LiLaC2N4 (space group P21/m)
functional: r2SCAN
gap slope with pressure: 10.4 meV/GPa
calculated gap slope with log volume: -0.85 eV
hydrostatic bulk modulus: 81.4 GPa

Ag2Mo3O12Se (space group P21/c)
functional: r2SCAN
distance to the next valence band: 0.00 eV

CaPd3In5 (space group Cmcm)
functional: r2SCAN
field gradient Vzz (Ca): -0.93 ×10²¹ V/m²
field gradient's asymmetry (Ca): 0.41
quadrupole coupling size (Ca): 0.914 MHz
highest NQR line (Ca): 0.192 MHz

C7H16B9N (space group Cc)
functional: r2SCAN+rVV10
electrons per atom (filled shells, N 2p): 3.4
band centre from the valence band top (filled shells, N 2p): -7.43 eV

Ruddlesden-Popper Zr3Ba4S10 (space group I4/mmm)
functional: r2SCAN+rVV10
mean Bader charge (Ba): 1.55 e
mean Bader charge (Zr): 2.20 e
mean Bader charge (S): -1.28 e

IrGa2Al6 (space group P-62m)
functional: r2SCAN
states at the Fermi level: 0.26 per eV per atom

Au2Ca2SbAs (space group P3m1)
functional: HSE06
calculated band gap: 0.0 eV

Ir2Sr (space group P63/mmc), 193Ir Mössbauer parameters
functional: r2SCAN
mean isomer shift against Ir metal: 1.14 mm/s

Sr(OH)Br·4H2O (space group P-1)
functional: r2SCAN+rVV10
energy above hull: 0.0 meV/atom
cohesive energy: 3.80 eV/atom
density: 2.62 g/cm³

Cd2SrGe2 (space group I4/mmm)
functional: r2SCAN
plasma frequency: 3.83 eV
rms Fermi velocity: 5.63 ×10⁵ m/s
resistivity times mean free path: 21.3 ×10⁻¹⁶ Ω m²
lowest plasma frequency: 3.62 eV
highest plasma frequency: 4.23 eV
resistivity times mean free path along best axis: 15.2 ×10⁻¹⁶ Ω m²

Pd4Cu3YO12 (space group Im-3)
functional: r2SCAN+U
magnetisation: 0.18 T
spin polarisation at Fermi level: -5 %

Li10Zn4O9 (space group P42/nmc)
functional: r2SCAN
mean Bader charge (Li): 0.88 e
mean Bader charge (Zn): 1.22 e
mean Bader charge (O): -1.52 e

AuCuKBr6 (space group P1)
functional: r2SCAN+rVV10
volume: 31 Å³/atom

SnIn2HgI4 (space group C2/m)
functional: r2SCAN+rVV10
distance to the next valence band: 0.79 eV

PtPdGe4 (space group Pnc2)
functional: r2SCAN
interband ε2 (0.5 eV): 40
interband ε2 (0.75 eV): 26
interband ε2 (1 eV): 29
interband ε2 (1.25 eV): 36
interband ε2 (1.5 eV): 36
interband ε2 (2 eV): 22

Ni4MnLa (space group Cmmm)
functional: r2SCAN
interband ε2 (0.5 eV): 43
interband ε2 (0.75 eV): 44
interband ε2 (1 eV): 46
interband ε2 (1.25 eV): 35
interband ε2 (1.5 eV): 30
interband ε2 (2 eV): 20